DFT results

Within DFT-HSE06, In2GeSTe2 (P3m1) (remark: doubtful: it includes the strain energy of another functional's geometry) is found to have an energy of formation of -0.21 eV per atom.

Within DFT-PBEsol, Ag2HgSiOTe3 (Cm) is found to have an energy of formation of -0.31 eV per atom.

K4AgAuBr10 (P4mm) was studied in DFT-r2SCAN, where its energy of formation equals -1.21 eV per atom.

Within DFT-r2SCAN, PdNiCuIn2 (P3m1) is found to have an energy of formation of -0.23 eV per atom.

Al2SiS (I-42d) was studied in DFT-PBEsol, where its energy of formation equals -0.34 eV per atom.

Within r²SCAN+rVV10, Fe5Co2Pt2Ni (P4mm) (remark: doubtful: it includes the strain energy of another functional's geometry) is found to have an energy of formation of -0.20 eV per atom.

An atomically thin sheet of Hf2Ti2Se7Te (Pm) (1 monolayer) was studied in HSE06+D3(BJ) (remark: doubtful: it includes the strain energy of another functional's geometry), where its energy of formation equals -1.15 eV per atom.

An atomically thin sheet of MgGa2Te4 (R-3m) (1 monolayer) was studied in PET-OMAD-S (machine-learned potential) (remark: doubtful: it includes the strain energy of another functional's geometry), where its energy of formation equals -0.41 eV per atom.

Within DFT-HSE06, Pt2NiAgAl6 (P3m1) (remark: doubtful: it includes the strain energy of another functional's geometry) is found to have an energy of formation of -0.75 eV per atom.

FrYO2 (P63/mmc) was studied in BEEF-vdW (remark: doubtful: it includes the strain energy of another functional's geometry), where its energy of formation equals -2.63 eV per atom.

Ag2Cu5 (R-3m) was studied in DFT-HSE06 (remark: doubtful: it includes the strain energy of another functional's geometry), where its energy of formation equals 0.09 eV per atom.

Within rev-vdW-DF2, AlIn3Br12 (C2) is found to have an energy of formation of -1.15 eV per atom.

Within N12, Ba2SrB2O6 (C2/m) is found to have an energy of formation of -2.84 eV per atom.

Hf5Zr3N8 (P2/m) was studied in SevenNet-l3i5 (machine-learned potential), where its energy of formation equals -1.77 eV per atom.

Ge3Si3C8 (R3m) was studied in DFT-PBEsol, where its energy of formation equals 0.34 eV per atom.

W2Pt3Pd (Pmm2) was studied in DFT-r2SCAN, where its energy of formation equals -0.29 eV per atom.

NbMoCuAl3 (P63mc) was studied in DFT-PBEsol, where its energy of formation equals -0.32 eV per atom.

Si4C3Ge (Pmc21) was studied in PET-MAD-S 1.6 (machine-learned potential), where its energy of formation equals 0.06 eV per atom.

Within DFT-r2SCAN, lithium triniobate (P21/c) is found to have an energy of formation of -2.87 eV per atom.

Within SevenNet-l3i5 (machine-learned potential), BaPtBi3 (Pmn21) is found to have an energy of formation of -0.52 eV per atom.

Sc3In2Al2N7 (R-3m) was studied in MACE-MPA-0 (machine-learned potential), where its energy of formation equals -1.04 eV per atom.

HfSb (P213) was studied in DFT-r2SCAN, where its energy of formation equals -0.61 eV per atom.

Within DFT-PBEsol, HfTi2C2N (P3m1) is found to have an energy of formation of -1.27 eV per atom.

Within PET-MAD-S 1.6 (machine-learned potential), Ag3Hg2In3Te2Se6 (P1) is found to have an energy of formation of -0.42 eV per atom.

TaNb6Ru7 (C2/m) was studied in DFT-PBEsol, where its energy of formation equals -0.28 eV per atom.

Sn3Ge2 (Imm2) was studied in AM05 (remark: doubtful: it includes the strain energy of another functional's geometry), where its energy of formation equals 0.04 eV per atom.

A sheet of MoReS3Te (Pmn21) (1 layer) was studied in vdW-DF-cx (remark: doubtful: it includes the strain energy of another functional's geometry), where its energy of formation equals -0.49 eV per atom.

Within DFT-HSE06, TiCu2Al (P63/mmc) (remark: doubtful: it includes the strain energy of another functional's geometry) is found to have an energy of formation of -0.23 eV per atom.

ZrNi5Al4 (P4/mmm) was studied in PET-OMat-S (machine-learned potential), where its energy of formation equals -0.60 eV per atom.

Cu8In (I4/mmm) was studied in BEEF-vdW (remark: doubtful: it includes the strain energy of another functional's geometry), where its energy of formation equals 0.05 eV per atom.

BaCoGe (P4/nmm) was studied in PET-OMat-S (machine-learned potential), where its energy of formation equals -0.36 eV per atom.

InGa2Al3Sb2P4 (P1) was studied in DFT-r2SCAN, where its energy of formation equals -0.43 eV per atom.